Computed values

dhcp silver, -4.5% biaxial (0001) strain at constant perpendicular cell length by LDA (remark: doubtful) → E_strain 81.09 meV/atom
hexagonal lanthanum oxysulfide, (0001)-plane biaxial strain: +4.5% by PET-OMAD-S+D3(BJ) (machine-learned potential) → E_strain 38.92 meV/atom, mean in-plane stress σ∥ (positive = tensile) 5.489 GPa
C (carbon) (No. 227), under 20 GPa pressure by non-SCC DFTB (tight binding) → calculated minimum direct energy gap 8.072 eV [experimental value: C (diamond, Fd-3m) at ambient pressure: smallest direct gap 7.3 eV (Γ25'v to Γ15c)]
ordered AlP0.5As0.5 (No. 115), +4.5% biaxial (001) strain at constant perpendicular cell length by GW (G₀W₀@PBEsol) → calculated minimum direct energy gap 1.866 eV